Simulation summary

When the reaction [C7H15F3NSi]* + MoCl5 → Cl* + [C7H15F3NSi]MoCl4* at a full inhibitor layer of (dimethylamino)dimethyl(3,3,3-trifluoropropyl)silane (bound by SiMe2(C2H4CF3)(NMe2) → SiC7H15NF3* + ½ H2; 2.0 per nm²) on bare Mo(110) (1.54 nm² cell) is calculated with r2SCAN+rVV10 (remark: not checked against measurements; the top may be a constrained point on the way into the layer), the E$_{TS}$ relative to the separated reactants is -1.66 eV.

When bis(cyclopentadienyl)cobalt adsorbed on bare TiN(100) (1.16 nm² cell) is calculated with RPBE//r2SCAN+rVV10 (remark: not checked against measurements), the E$_{ads}$ of the molecule (negative = bound) is 0.28 eV.

We ran rev-vdW-DF2//r2SCAN+rVV10 on the reaction C2H5S* → C2H5* + S* at a full inhibitor layer of diethyl sulfide (bound by Et2S → C2H5S* + C2H5*; 2.5 per nm²) on bare Ru(0001) (1.57 nm² cell) (remark: r2SCAN+rVV10 missed its lab check on layers' densities and losses) and found that its barrier height is 0.53 eV.

We ran HSE06-D3(BJ)//r2SCAN+rVV10 on the reaction O-H* + HfCpCl3 → O-Hf(C5H5)Cl2* + HCl (HfCpCl3 = trichloro(cyclopentadienyl)hafnium) at a full inhibitor layer of butanethiol (bound by BuSH + OH* → C4H9S* + H2O; 3.3 per nm²) on a-HfO$_{2}$ slab with 6.7 surface OH per nm² (1.19 nm² cell) (remark: not checked against measurements; from a constrained structure, not a true saddle; one patch of a glass that a learned potential made) and found that its E$_{TS}$ relative to the separated reactants is -0.44 eV, its surface reaction barrier starting from the adsorbed state is 1.06 eV and its ΔE$_{TS}$, inhibited minus uninhibited surface, each at its best site is 0.97 eV.

We ran r2SCAN+rVV10 on methoxo(methyl)bis(methylcyclopentadienyl)hafnium adsorbed on α-cristobalite SiO2(101) with 4.9 Cl per nm² (1.63 nm² cell) and found that its closest approach of the molecule's H to any surface Cl atom is 2.85 angstrom and its net molecular charge in the adsorbed state (Bader partitioning) is 0.01 e.

When the reaction [C4H9S]* + MoCl5 → Cl* + [C4H9S]MoCl4* at a full inhibitor layer of butanethiol (bound by BuSH → C4H9S* + ½ H2; 5.3 per nm²), less one molecule per cell, on (110) face of tungsten with a half monolayer of atomic oxygen adsorbed in threefold hollow positions (2×1 periodicity) (1.70 nm² cell) is calculated with optB88-vdW//r2SCAN+rVV10 (remark: not checked against measurements; the reference layer relaxed to a lower form; the top may be a constrained point on the way into the layer), the E$_{TS}$ relative to the separated reactants is -1.06 eV.

We ran transition-state theory on r2SCAN+rVV10 on the reaction [C4H10O3Si]* + Ru(tmm)(CO)3 → [C4H10O3Si]Ru(tmm)(CO)2* + CO (Ru(tmm)(CO)3 = tricarbonyl(trimethylenemethane)ruthenium) at a full inhibitor layer of butyltrihydroxysilane (bound by Si(nBu)(OH)3 → SiC4H11O3* + ½ H2; 5.4 per nm²), less one molecule per cell, on clean (111) facet of Cu (1.48 nm² cell, gas at 10 Pa) (remark: not checked against measurements; a lower path may exist; from a constrained structure, not a true saddle; the final products' energy is unknown; the reference layer relaxed to a lower form; with estimated vibrations) and found that its log10 of the site-normalized net reaction rate in s⁻¹ at 150 °C, with competing channels neglected is -46.3, its log10 of the site-normalized net reaction rate in s⁻¹ at 250 °C, with competing channels neglected is -37.6 and its log10 of the site-normalized net reaction rate in s⁻¹ at 350 °C, with competing channels neglected is -31.8.

We ran optB88-vdW//r2SCAN+rVV10 on MoOF4 adsorbed on a full inhibitor layer of bis(dimethylamino)dimethylsilane (bound by SiMe2(NMe2)2 + H* → SiC4H12N* + C2H7N; 1.8 per nm²), less one molecule per cell, on a-Al$_{2}$O$_{3}$ slab with 7.2 surface OH per nm² (1.11 nm² cell) (remark: not checked against measurements; includes a rearrangement of the surface; one patch of a glass that a learned potential made; the slab has a lower form) and found that its E$_{ads}$ of the molecule (negative = bound) is -1.48 eV.